Simulation summary

## CdTe [F-43m], in biaxial tension in (110), equal strains in the plane, free along its normal
PBEsol results
remark: past the first instability in r2SCAN
average biaxial true stress at 12% equibiaxial strain: 6.17 GPa
average biaxial true stress at 14% equibiaxial strain: 6.56 GPa
average biaxial true stress at 16% equibiaxial strain: 6.70 GPa
average biaxial true stress at 18% equibiaxial strain: 6.63 GPa
average biaxial true stress at 20% equibiaxial strain: 6.28 GPa

## scandium trialuminide [Pm-3m], L1₂, equal biaxial tensile strain within (110), zero stress normal to the plane
PBEsol results
remark: past the first instability in r2SCAN
average biaxial true stress at 14% equibiaxial strain: 14.8 GPa
average biaxial true stress at 16% equibiaxial strain: 15.4 GPa
average biaxial true stress at 18% equibiaxial strain: 15.7 GPa
average biaxial true stress at 20% equibiaxial strain: 15.7 GPa
average biaxial true stress at 22% equibiaxial strain: 15.6 GPa
average biaxial true stress at 24% equibiaxial strain: 15.5 GPa